When TiTaCo6 in P4/mmm (+4.5% equibiaxial strain in (100), other strain components zero) is calculated with DFT-PBE, the mean nearest-neighbour distance is 2.615 Å, the minimum first-shell coordination distance d_min of Ti is 2.612 Å and the longest Ti–neighbour distance in the first coordination sphere is 2.668 Å.

We ran DFT-PBE on Ag3Cu3Sn2 in Pmm2 (+1.5% shear, axes [010] and [100]) and found that its mean nearest-neighbour distance is 2.790 Å, its minimum first-shell coordination distance d_min of Cu is 2.716 Å and its longest Cu–neighbour distance in the first coordination sphere is 3.222 Å.

When FePt2Pd in P4/mmm (same cell size and shape as FePt2Co) is calculated with DFT-PBEsol, the mean nearest-neighbour distance is 2.642 Å and the ⟨d⟩ from the Pd site to its 12 NNs is 2.651 Å.

We ran DFT-PBEsol on ScGaZnO4 in R3m (on the lattice of InGaZnO4) and found that its mean nearest-neighbour distance is 1.990 Å and its ⟨d⟩ from the Sc site to its 6 NNs is 2.163 Å.

We ran DFT-PBEsol on InGa2N2Sb in Imm2 (+2% equibiaxial strain in (001), other strain components zero) and found that its mean nearest-neighbour distance is 2.182 Å, its minimum first-shell coordination distance d_min of Ga is 1.925 Å and its longest Ga–neighbour distance in the first coordination sphere is 1.940 Å.

We ran DFT-PBEsol on a two-dimensional structure of ReMoS4 and found that its mean nearest-neighbour distance is 2.378 Å, its height difference Δz between the highest and lowest atoms is 3.296 Å, its lattice constant a is 3.082 Å, its unit cell dimension b is 5.456 Å and its ⟨d⟩ from the S site to its 3 NNs is 2.396 Å.

When InAlN2 in C2 (same cell size and shape as GaAlN2) is calculated with DFT-PBEsol, the mean nearest-neighbour distance is 1.841 Å and the ⟨d⟩ from the In site to its 3 NNs is 2.011 Å.

When MoNbN2 in P-6m2 (+1.6% strain along [0001], no Poisson relaxation) is calculated with DFT-PBE, the mean nearest-neighbour distance is 2.197 Å, the minimum first-shell coordination distance d_min of Mo is 2.188 Å and the longest Mo–neighbour distance in the first coordination sphere is 2.188 Å.

When In3As2Sb in I-4m2 is calculated with DFT-PBEsol, the mean nearest-neighbour distance is 2.681 Å, the lattice constant a is 4.418 Å, the length of lattice vector c is 18.64 Å and the ⟨d⟩ from the In site to its 4 NNs is 2.702 Å.

We ran DFT-PBEsol on MnS in P63/mmc (same cell size and shape as MnSe) and found that its mean nearest-neighbour distance is 2.604 Å and its ⟨d⟩ from the S site to its 6 NNs is 2.604 Å.

We ran DFT-PBE on SnGe in P63mc (+1.6% strain along [11-20], no Poisson relaxation) and found that its mean nearest-neighbour distance is 2.697 Å, its minimum first-shell coordination distance d_min of Ge is 2.697 Å and its longest Ge–neighbour distance in the first coordination sphere is 2.709 Å.

We ran DFT-PBE on 24R-SiC in R3m (+3% shear strain between [1-100] and [0001]) and found that its mean nearest-neighbour distance is 1.888 Å, its minimum first-shell coordination distance d_min of C is 1.885 Å and its longest C–neighbour distance in the first coordination sphere is 1.909 Å.

We ran DFT-r2SCAN on Si7C in Amm2 (-3.6% biaxial strain in the (001) plane, other dimensions held) and found that its mean nearest-neighbour distance is 2.096 Å, its minimum first-shell coordination distance d_min of Si is 1.950 Å and its longest Si–neighbour distance in the first coordination sphere is 2.332 Å.

When BaSiCO in P3m1 (same cell size and shape as EuSiCO) is calculated with DFT (LDA), the mean nearest-neighbour distance is 1.986 Å and the ⟨d⟩ from the Ba site to its 4 NNs is 2.410 Å.

We ran DFT-PBE on LaAgCu in P-6m2 (+2.25% shear strain between [1-100] and [11-20]) and found that its mean nearest-neighbour distance is 2.834 Å, its minimum first-shell coordination distance d_min of Ag is 2.637 Å and its longest Ag–neighbour distance in the first coordination sphere is 2.652 Å.

When W3MoS4Se4 in P3m1 (-3% equibiaxial strain in (0001), other strain components zero) is calculated with PBE+D3(BJ), the mean nearest-neighbour distance is 2.441 Å, the minimum first-shell coordination distance d_min of S is 2.383 Å and the longest S–neighbour distance in the first coordination sphere is 2.400 Å.

When NbMoS3Se in P3m1 (+3.6% equibiaxial strain in (0001), other strain components zero) is calculated with PBE+D3(BJ), the mean nearest-neighbour distance is 2.482 Å, the minimum first-shell coordination distance d_min of Nb is 2.463 Å and the longest Nb–neighbour distance in the first coordination sphere is 2.603 Å.

When AgCu5Pb2 in Amm2 (same cell size and shape as AgCu5Sn2) is calculated with DFT-PBE, the mean nearest-neighbour distance is 2.623 Å and the ⟨d⟩ from the Pb site to its 12 NNs is 2.852 Å.

When PbAg4Sb2 in R-3m (same cell size and shape as NaAg4Sb2) is calculated with DFT-PBE, the mean nearest-neighbour distance is 2.928 Å and the ⟨d⟩ from the Pb site to its 14 NNs is 3.591 Å.

When Ga3AlN3P in Cm (-3% uniaxial strain along [001], other dimensions held) is calculated with DFT-PBEsol, the mean nearest-neighbour distance is 1.978 Å, the minimum first-shell coordination distance d_min of Al is 1.920 Å and the longest Al–neighbour distance in the first coordination sphere is 1.925 Å.

When a two-dimensional structure of FePTe3 (+4% in-plane uniaxial strain perpendicular to the shortest lattice vector) is calculated with DFT (LDA), the mean nearest-neighbour distance is 2.434 Å, the height difference Δz between the highest and lowest atoms is 2.918 Å, the minimum first-shell coordination distance d_min of P is 2.150 Å, the longest P–neighbour distance in the first coordination sphere is 2.150 Å and the in-plane strain perpendicular to the loading direction is -1.363 %.

When CdS in P63mc (+3.6% shear, axes [11-20] and [1-100]) is calculated with DFT-PBE, the mean nearest-neighbour distance is 2.565 Å, the minimum first-shell coordination distance d_min of Cd is 2.564 Å and the longest Cd–neighbour distance in the first coordination sphere is 2.574 Å.

We ran DFT-PBEsol on a two-dimensional structure of SnO2 (+2% in-plane uniaxial strain perpendicular to the shortest lattice vector) and found that its mean nearest-neighbour distance is 2.093 Å, its height difference Δz between the highest and lowest atoms is 1.986 Å, its minimum first-shell coordination distance d_min of Sn is 2.093 Å, its longest Sn–neighbour distance in the first coordination sphere is 2.122 Å and its in-plane strain perpendicular to the loading direction is -0.530 %.

When Ga2InAl2N5 in R3m (+2% equibiaxial strain in (0001), other strain components zero) is calculated with DFT (LDA), the mean nearest-neighbour distance is 2.109 Å, the minimum first-shell coordination distance d_min of In is 2.265 Å and the longest In–neighbour distance in the first coordination sphere is 2.272 Å.

When Ti2CN in R-3m (same cell size and shape as Hf2CN) is calculated with DFT-PBE, the mean nearest-neighbour distance is 2.295 Å and the ⟨d⟩ from the Ti site to its 6 NNs is 2.304 Å.

When HfSnSe4 in P2/m (same cell size and shape as HfPtSe4) is calculated with PBE+D3(BJ), the mean nearest-neighbour distance is 2.643 Å and the ⟨d⟩ from the Sn site to its 6 NNs is 2.687 Å.

We ran DFT-PBEsol on LaPd5 in P6/mmm (on the lattice of LaNi5) and found that its mean nearest-neighbour distance is 2.493 Å and its first-shell ⟨d⟩ at the Pd site is 2.436 Å.

When NaNbO3 in R3m (+2.25% shear, axes [1-100] and [11-20]) is calculated with DFT-PBEsol, the mean nearest-neighbour distance is 2.013 Å, the minimum first-shell coordination distance d_min of Nb is 1.877 Å and the longest Nb–neighbour distance in the first coordination sphere is 2.110 Å.

We ran PBE+D3(BJ) on BiVSe4 in P-6m2 (+4.5% shear, axes [11-20] and [0001]) and found that its mean nearest-neighbour distance is 2.712 Å, its minimum first-shell coordination distance d_min of Bi is 2.883 Å and its longest Bi–neighbour distance in the first coordination sphere is 2.884 Å.

When Ti2SnGeO8 in Cmm2 (same cell size and shape as Si2SnGeO8) is calculated with DFT-PBEsol, the mean nearest-neighbour distance is 1.841 Å and the ⟨d⟩ from the Ti site to its 6 NNs is 1.880 Å.

We ran DFT-PBE on a sheet of HfTe2 and found that its mean nearest-neighbour distance is 2.898 Å, its height difference Δz between the highest and lowest atoms is 3.537 Å, its lattice constant a is 3.977 Å and its ⟨d⟩ from the Te site to its 3 NNs is 2.898 Å.

When rhombohedral BiAlO3 (+5.4% shear, axes [0001] and [1-100]) is calculated with DFT-PBE, the mean nearest-neighbour distance is 1.968 Å, the minimum first-shell coordination distance d_min of O is 1.883 Å and the longest O–neighbour distance in the first coordination sphere is 2.093 Å.